Calculated properties

According to r²SCAN, monoclinic RhScO3 (010) [P21/c] (terminated by a half layer of O over Sc2O2) has a work function of 4.8 eV. At the r²SCAN level, tetragonal Ir5FeMg2B2 (310) [P4/mbm] (terminated by Mg over Mg and B) shows a work function of 4.8 eV. At the r²SCAN level, the (010) surface of IrGe2 [C2/m] (ending in half a plane of IrGe2 over IrGe2) shows a work function of 4.7 eV. At the r²SCAN level, tetragonal manganese aluminum boride (100) [P4/mbm] (terminated by Mn over B) shows a work function of 4.5 eV. According to r²SCAN, tetragonal Rh5CrMg2B2 (110) [P4/mbm] (terminated by MgRh2 over B) has a work function of 4.5 eV. At the r²SCAN level, the (010) surface of La2NiRhZn4 [Amm2] (ending in La2NiRhZn4 over La2NiRhZn4) shows a work function of 3.4 eV. At the r²SCAN level, rhombohedral PdFeNi2O6 (01-12) [R3] (terminated by 2 O over NiFe) shows a work function of 5.7 eV. At the r²SCAN level, tetragonal Cu2PSe4 (100) [I-42m] (terminated by 2 Se over Cu2P) shows a work function of 5.6 eV. According to r²SCAN, orthorhombic InLi2 (010) [Cmcm] (terminated by a half layer of Li over Li) has a work function of 2.9 eV. According to r²SCAN, rhombohedral AuNi3Si6 (10-11) [R-3m] (terminated by Si over Ni and Si) has a work function of 4.9 eV. According to r²SCAN, rhombohedral GaHf2N (0001) [R-3m] (terminated by Hf over N) has a work function of 4.6 eV. At the r²SCAN level, monoclinic Ir2Sr3C (111) [C2/c] (terminated by Sr over Sr) shows a work function of 2.3 eV.